Calculated properties

GGA-PBEsol predicts that a neutral O vacancy in Ba2WAlO6 (I4/mmm) (30-atom cell) has an average DOS within approximately ±0.4 eV of the Fermi level of 0.464 states/eV per atom.
TM gives tetragonal Ag1 Pd2 Sc3 (No. 123) an average DOS within approximately ±0.4 eV of the Fermi level of 0.774 states/eV per atom.
GGA-PBEsol gives orthorhombic B2 Mn1 Mo4 Si1 (No. 69) (remark: not the ground state) an average DOS within approximately ±0.4 eV of the Fermi level of 0.639 states/eV per atom, a spin polarisation in the vicinity of the Fermi level of 13.34 % and a max. atomic spin moment m_s of 1.867 μ_B.
r²SCAN gives P substituting for As (4-fold site) in SrNiAs2 (C2/c) (1 in 16) an average DOS within approximately ±0.4 eV of the Fermi level of 0.389 states/eV per atom.
HSE predicts that a neutral Cu antisite on the Ga site (Cu_{Ga}) in rhombohedral Cu1 Ga1 Pd2 Sc4 (No. 166) (32 atoms/cell) has an average DOS within approximately ±0.4 eV of the Fermi level of 0.480 states/eV per atom.
GGA-PBEsol gives molybdenum (Mo) an average DOS within approximately ±0.4 eV of the Fermi level of 0.677 states/eV per atom.
GAM predicts that Ag replacing Pd (Ag_{Pd}) (next to 2 Fe, 2 Mn, 6 Ni and 2 Pd) in orthorhombic Fe1 Mn1 Ni4 Pd2 (No. 25) (1 out of 8) has an average DOS within approximately ±0.4 eV of the Fermi level of 0.739 states/eV per atom, a spin polarisation in the vicinity of the Fermi level of -56.43 %, a net magnetic moment of the simulation cell (spin only) of 39.86 μ_B and a max. atomic spin moment m_s of 3.703 μ_B.
OFR2 predicts that a neutral Pt antisite on the Ru site (Pt_{Ru}) in orthorhombic Pt5 Ru1 Ti2 (No. 55) (32 atoms/cell) has an average DOS within approximately ±0.4 eV of the Fermi level of 0.496 states/eV per atom.